{"formula": "hexagonal EuCu2Al3", "sg": "P6/mmm", "xc": "PBEsol+U", "net magnetization [μB/atom]": 1.17}
{"formula": "cubic Mn6FeGaC2", "sg": "Fm-3m", "xc": "PBEsol", "net magnetization [μB/atom]": 1.47}
{"formula": "hexagonal SmNi3B2", "sg": "P6/mmm", "xc": "PBEsol+SOC", "net magnetization [μB/atom]": 0.97}
{"formula": "trigonal PbMoF6", "sg": "P312", "case": "+3% uniaxial strain parallel to [0001]", "xc": "LDA", "net magnetization [μB/atom]": 0.25}